Compound	Symmetry	System	Theory	Minimum K–As interatomic distance in charge state -2 [Å]	K displacement from the ideal lattice site, charge state -2 [Å]
tetragonal ordered AlSb0.5As0.5	No. 115	K atom occupying an Al lattice site, chemically ordered alloy	DD-RSH-CAM	2.92	1.00